First-principles data

We ran HSE06 on an O vacancy near the interface of orthorhombic HfO2(100) on amorphous Al2O3 (d = 4.2 Å from interface 1 into a-Al2O3, local coordination 3 × Al) (remark: one site in one model) and found that its total spin magnetisation in charge state +1 is 1 μ_B, its d_min(Al–Al) across the vacancy, q = +1 is 3.50 Å and its maximum Hirshfeld spin moment on a single atom (Al), charge state +1 is 0.46 μ_B.
When W on Mo's site in free-standing monolayer MoS2 (2H) under 2% biaxial compression is calculated with HSE06 (remark: such sites, shapes and spins missed their lab check), the net magnetic moment from spin at q = 0 is 0.0 μ_B, the nearest-neighbour W–S distance in charge state 0 is 2.38 Å and the Bader (QTAIM) charge of the W atom, q = 0 is 1.48 e.
We ran HSE06+D3(BJ) on S_O near the a-HfO2/monolayer MoS2 interface (d = 1.2 Å from interface 1 into a-HfO2, local coordination 3 × Hf) (remark: one site in one model) and found that its total spin magnetisation in charge state +1 is 1 μ_B, its d(S–Hf), shortest bond of the S atom, q = +1 is 2.577 Å, its IAO charge on the sulfur atom (q = +1) is -0.37 e and its maximum Hirshfeld spin moment on a single atom (S), charge state +1 is 0.56 μ_B.
When V_O with 2 added H near the a-HfO2/a-SiO2 interface (1.5 Å into the a-SiO2 from interface 1) is calculated with HSE06 (remark: one site in one model), the total spin magnetisation in charge state +2 is 0.00 μ_B.
We ran HSE06 on interstitial H near the SiO2/Si0.75Ge0.25(110) interface, with the Si0.75Ge0.25 strained to Si (9.4 Å into Si0.75Ge0.25 from interface 2, bonded to 1 Ge + 1 Si at charge +1 and to 1 Si at charge -1) (remark: one site in one model) and found that its total spin magnetisation in charge state +1 is 0.00 μ_B, its d(H–Si), shortest bond of the H atom, q = +1 is 1.574 Å and its IAO charge on the hydrogen atom (q = +1) is -0.11 e.
We ran rev-vdW-DF2 on r2SCAN+rVV10 geometries on one B atom on free-standing pristine monolayer 1H-MoS2 (where it lands) (remark: bonds of the sheet break open) and found that its total spin magnetic moment is 1 μ_B.
When one F atom on free-standing graphene with a trivacancy (saddle-point configuration for penetration) is calculated with r2SCAN+rVV10, the total spin magnetic moment is 0.00 μ_B.
When an interstitial O atom close to the interface between SiO2 and Si(001) (model no. 3) (0.1 Å into Si from interface 1, 2 Si bonds at q = 0, 2 Si bonds at q = -2) is calculated with HSE06 (remark: one site in one model; its rebonding leaves an atom further out short of a bond), the total spin magnetisation in charge state -1 is 1 μ_B, the d(O–Si), shortest bond of the O atom, q = -1 is 1.611 Å, the IAO charge on the oxygen atom (q = -1) is -0.92 e and the maximum Hirshfeld spin moment on a single atom (Si), charge state -1 is 0.52 μ_B.
When an O vacancy with added NH near the interface of amorphous HfO2 on amorphous InGa3Zn2O8 (0.7 Å into the amorphous InGa3Zn2O8 from interface 1) is calculated with HSE06 (remark: one site in one model; the passivant doesn't stay bonded at the defect; the defect moves or rebonds away from this site), the total spin magnetisation in charge state +6 is 0.00 μ_B.
When interstitial hydrogen near the Si3N4/Si(111) heterointerface (2.4 Å into Si from interface 1, 1 Si bonds at q = +1, 1 Si bonds at q = -1) is calculated with HSE06 (remark: one site in one model), the total spin magnetisation in charge state -1 is 0.00 μ_B, the d(H–Si), shortest bond of the H atom, q = -1 is 1.641 Å and the IAO charge on the hydrogen atom (q = -1) is -0.23 e.
When interstitial hydrogen close to the interface between Si3N4 and GaN(1-100) (5.8 Å into the GaN from interface 2, bonded to 1 Ga + 1 N at charge +1, bonded to 3 Ga at charge -1) is calculated with HSE06 (remark: one site in one model), the total spin magnetisation in charge state -1 is 0.00 μ_B, the d(H–Ga), shortest bond of the H atom, q = -1 is 1.824 Å and the IAO charge on the hydrogen atom (q = -1) is -0.25 e.
We ran HSE06 on titanium on the aluminum site with added hydrogen near the interface of a-Al2O3 on a-InGaZnO4 (1.3 Å into the a-Al2O3 from interface 1) (remark: one site in one model; the passivant doesn't stay bonded at the defect; its depth differs with its charge) and found that its total spin magnetisation in charge state +2 is 0.00 μ_B.